Computed values

- Ni<sub>3</sub>PtAl<sub>8</sub> (space group Pm-3m): HISS volume per atom 15.4 A^3/atom
- La2Ru2GeSi (space group P4mm): HSE06 elastic stiffness coefficient c<sub>33</sub> 67.61 GPa, elastic stiffness coefficient c<sub>44</sub> 26.01 GPa, Poisson's ratio from the Hill-averaged bulk and shear moduli 0.240, longitudinal wave velocity of the polycrystalline aggregate 4.189 km s⁻¹, polycrystalline shear wave velocity 2.449 km s⁻¹, Debye temperature from elastic wave velocities 289.3 K
- Ga<sub>2</sub>AlP<sub>2</sub>As (space group Imm2), under biaxial strain of +1% in the (010) plane: HSE12 calculated electronic band gap 2.39 eV
- PtNi<sub>3</sub> (space group R-3m): HSE12s (remark: doubtful: the cell isn't fully relaxed) net magnetic moment μ 0.83 μ_B/atom [expt.: Ni0.75Pt0.25 (alloy): saturation moment per atom 0.44 μB]
- ScHfZr3 (space group Cm): vdW-DF2 volume per atom 24.2 A^3/atom
- LaFBrI (space group R3m): PET-MAD-S 1.6+D3(BJ) (machine-learned potential) (remark: without LO-TO splitting) highest Γ-point phonon frequency 280 1/cm
- PdAgZn (space group I4mm): HSE12s (remark: doubtful: it relaxed to a cell whose proportions differ from the given one's by over 8%) calculated electronic band gap 0.00 eV
- Zr<sub>2</sub>ZnAl (space group Pmmm): r²SCAN volume per atom 18.8 A^3/atom
- AgPdIn2Bi2 (space group F222): PBEsol+SOC density of states N(E) averaged over approximately E<sub>F</sub> ± 0.2 eV 0.430 states/eV per atom
- ordered Hf<sub>0.5</sub>Zr<sub>1.5</sub>Pd (space group P4mm): r2SCAN+D3(BJ)-ATM density of states N(E) averaged over approximately E<sub>F</sub> ± 0.2 eV 0.626 states/eV per atom
- ordered Hf<sub>0.5</sub>Zr<sub>0.5</sub>CrMo (space group Imm2): HSE06 E<sub>form</sub> 0.31 eV atom⁻¹
- monoclinic yttrium oxide (space group C2/m), +2.25% uniaxial deformation along [100]: mTASK calculated min. direct gap 6.240 eV [expt.: unstrained Y2O3 (cubic, Ia-3): band gap 5.6 eV]
- ordered Ga<sub>0.5</sub>Al<sub>0.5</sub>BAs<sub>2</sub> (space group Cm): PBEsol CBM effective mass 0.35 m₀
- GaAl<sub>2</sub>As<sub>2</sub>Sb (space group Cm): SCAN volume per atom 24.7 A^3/atom
- ordered RbLiZn<sub>0.5</sub>Cd<sub>0.5</sub>Se<sub>2</sub> (space group C222): r²SCAN mass density 4.377 g cm⁻³, avg. NN distance r<sub>NN</sub> 2.755 Å, unit-cell parameter a 6.010 Å, b lattice parameter 14.27 Å, lattice constant c 6.006 Å, mean distance d<sub>avg</sub> of the 4 nearest atoms from the Cd site 2.676 Å
- HfZr2GeC4 (space group P3m1): r²SCAN (remark: without LO-TO splitting) highest Γ-point phonon frequency 693 1/cm
- ordered ZnS<sub>0.4</sub>Se<sub>0.2</sub>Te<sub>0.4</sub> (space group Cm), under biaxial strain of +2% in the (001) plane: r2SCAN+rVV10 calculated min. direct gap 1.559 eV
- ordered Mg<sub>0.5</sub>Cd<sub>0.25</sub>Zn<sub>0.25</sub>Te (space group P-42m): SevenNet-0 (machine-learned potential) E<sub>form</sub> -0.69 eV atom⁻¹
- WNi<sub>2</sub>Al<sub>3</sub> (space group P4/mmm): OFR2 density of states N(E) averaged over approximately E<sub>F</sub> ± 0.2 eV 0.354 states/eV per atom
- Sr2LaNbO6 (space group C2/m): PBEsol E<sub>form</sub> -3.08 eV atom⁻¹
- Sn<sub>3</sub>S<sub>4</sub>Se<sub>2</sub> (space group P3m1): HISS calculated min. direct gap 2.282 eV
- VAl (space group Cmmm): PET-OMAD-S (machine-learned potential) (remark: doubtful: it relaxed to a cell whose proportions differ from the given one's by over 8%) E<sub>form</sub> -0.21 eV atom⁻¹
- InAl<sub>2</sub>NP<sub>2</sub> (space group Imm2): LAK (remark: doubtful: it includes the strain energy of another functional's geometry) E<sub>form</sub> -0.70 eV atom⁻¹
- Al<sub>4</sub>BiSb<sub>3</sub> (space group I4mm): r2SCAN+D3(BJ) volume per atom 28.0 A^3/atom
- NbCuAg (space group P6<sub>3</sub>/mmc): r2SCAN-L density of states N(E) averaged over approximately E<sub>F</sub> ± 0.4 eV 0.386 states/eV per atom, formation energy referenced to the P6/mmm phases of NbCu<sub>2</sub> and NbAg<sub>2</sub> 37.94 meV/atom
- CsRb<sub>2</sub>MgBr<sub>5</sub> (space group Immm), under biaxial strain of -0.75% in the (100) plane: r²SCAN volume per atom 36.9 A^3/atom
- Cs<sub>2</sub>KZrOH<sub>5</sub> (space group I4mm), -0.5% uniaxial deformation along [100]: HSE06 calculated electronic band gap 3.08 eV
- BaHf<sub>2</sub>As<sub>2</sub> (space group I4/mmm): HSE06 E<sub>form</sub> -0.93 eV atom⁻¹
- ordered Mg<sub>0.5</sub>Cd<sub>0.5</sub>SiAs<sub>2</sub> (space group I-4), -2.4% uniaxial deformation along [110]: r2SCAN+D3(BJ) calculated min. direct gap 1.666 eV
- TeSe<sub>2</sub> (space group P4<sub>1</sub>2<sub>1</sub>2): HISS+SOC calculated min. direct gap 1.572 eV
- CuAg (space group Pmmn), on the lattice of AuAg: PBEsol calculated electronic band gap 0.00 eV
- ordered Mg<sub>0.125</sub>Zn<sub>0.875</sub>S (space group P3m1): r²SCAN hole effective mass (harmonic mean over directions) 0.479 m₀, maximum phonon frequency at Γ (simulation cell) 370.2 1/cm